crystal	space group	method	remark	energy of formation [eV per atom]
In2CoY	Cmcm, No. 63	optB88-vdW	doubtful: it includes the strain energy of another functional's geometry	-0.32
CuAuSb2Se4	I-4, No. 82	PBEsol+D3(BJ)	doubtful: it relaxed to a cell whose proportions differ from the given one's by over 8%	0.14
SnCo2Y	Fm-3m, No. 225	r2SCAN+rVV10	-	-0.22
Co3Ru3TiTa	P4mm, No. 99	PBEsol	-	-0.21
Au2InAlSe4	I-4	PET-MAD-S 1.6 (machine-learned potential)	-	-0.46
Mg2SeTe	R-3m, No. 166	PBEsol+D3(BJ)+SOC	doubtful: it includes the strain energy of another functional's geometry	-1.02
Y2Ag3Pt3P2	Fmm2	WC	-	-0.62
Cu2AgAsTe4	I-42m, No. 121	PBEsol	-	0.02